{"formula": "ZB GaAs", "case": "copper replacing gallium neighboring hydrogen at an interstitial site, charge -1, atom: As with 1 Cu at 2.32 Å and 3 Ga at 2.42 Å, 2.3 Å from the defect", "xc": "r²SCAN", "Bader charge of As (ground state) [e]": -0.61, "change in the Bader charge of As (from the perfect crystal) [e]": 0.06}
{"formula": "zinc-blende AlAs", "sg": "F-43m", "case": "Be on Al's site next to Si on Al's site, charge 0, atom: As with 1 Be at 2.35 Å, 1 Si at 2.38 Å and 2 Al at 2.49 Å, 2.4 Å from the defect", "xc": "r²SCAN", "Bader charge of As (ground state) [e]": -1.59, "change in the Bader charge of As (from the perfect crystal) [e]": 0.40}